First-principles data

Compound & Space group & Case & Functional & Remark & Result \\
\hline
NiAgAl2 & Imm2 & - & r2SCAN & - & formation energy -0.19 eV/atom \\
CaCrCoC2 & I-4m2 & - & PBEsol & - & B0 116 GPa \\
UFeAs2 & P4/nmm & +2% uniaxial strain along [100] & PBEsol & doubtful & total magnetic moment per atom 0.09 μB per atom \\
Mo2VReTe8 & No. 44 & under biaxial strain of +2% in the (010) plane, other dimensions fixed & r2SCAN+rVV10 & - & average nearest-neighbour interatomic distance 2.717 Å; minimum distance from Re to its nearest neighbors 2.700 Å; maximum first-shell bond length around rhenium 2.709 Å \\
YCuCoGe2 & No. 119 & - & MACE-MPA-0 (machine-learned potential) & - & C44 56.81 GPa; ν (Hill average) 0.305; longitudinal sound speed in the polycrystalline material 4.919 km/s; isotropic aggregate VS 2.606 km/s; θD^el 340.5 K \\
Co5Pd2Ni5 & No. 12 & under biaxial strain of -3% in the (010) plane, other dimensions fixed & EAM (force field) & - & E_strained − E_unstrained 26.62 meV/atom; average in-plane stress (tensile positive) -13.19 GPa \\
Au4MnSe4 & I-42m & - & r2SCAN+rVV10 & - & density of states N(E) averaged over approximately EF ± 0.2 eV 0.452 states/eV per atom; spin polarization near EF 31.61 %; highest spin moment of any atom 4.284 μ_B \\
niobium monoselenide & No. 187 & constrained to the NbS lattice & optB86b-vdW & - & density of states N(E) averaged over approximately EF ± 0.2 eV 0.557 states/eV per atom; average band velocity magnitude at EF 5.755 10⁵ m/s \\
ScPd6Ge2 & No. 189 & - & PET-MAD-S 1.6 (machine-learned potential) & - & formation energy -0.55 eV/atom \\
NbCo3Si2 & P4/mmm & on the lattice of NbCo3Ge2 & MS2 & - & density of states N(E) averaged over approximately EF ± 0.2 eV 0.499 states/eV per atom; spin polarization near EF 32.79 %; highest spin moment of any atom 0.690 μ_B \\
MgMn2Hg2Te5 & No. 8 & spin polarization neglected & HSE06 & - & computed electronic band gap 0.00 eV \\
PtGeTe & No. 29 & - & HSE12 & - & me* 0.40 mₑ \\